Simulation summary

Within optB88-vdW//rev-vdW-DF2, COOH* → CO* + OH* on Ru(0001) (remark: the same calculation in rev-vdW-DF2 missed its lab check) is found to have a forward barrier E_a,fwd, referenced to the adsorbed reactant of 0.40 eV.
Within rev-vdW-DF2, hfac loss from SiOC(CF3)(CHC(CF3)(O))* to give Si* and hfac* on Rh(111) (hfac: hexafluoroacetylacetonate) (remark: this method missed its lab check) is found to have a forward barrier E_a,fwd, referenced to the adsorbed reactant of 0.68 eV.
Within rev-vdW-DF2, H2_ads → 2 H_ads on Mo(110) (N(CH3)2 precoverage = 2.7 nm⁻²) (1.12 nm² cell) (remark: this method missed its lab check on clean surfaces' barriers; an adsorbed state may be short-lived; the top lies below the separated reactants or products) is found to have a forward barrier E_a,fwd, referenced to the adsorbed reactant of -0.01 eV.